Computed values

At the r2SCAN level, BaZn2InSn (space group I-4m2) (using the BaAu2InSn cell parameters) shows a ρ_ab (phonon-limited, 300 K) of 19.58 uOhm cm, a c-axis ρ_e-ph at room temperature of 59.63 uOhm cm, an electron-phonon interaction constant lambda of 0.513 and a 300 K electron mean free path of 6.934 nm.
According to PBEsol, Pd2CuIn (space group P4/mmm) has a ρ_ab (phonon-limited, 300 K) of 8.414 uOhm cm, a c-axis ρ_e-ph at room temperature of 4.892 uOhm cm, an electron-phonon interaction constant lambda of 0.135 and a 300 K electron mean free path of 27.57 nm.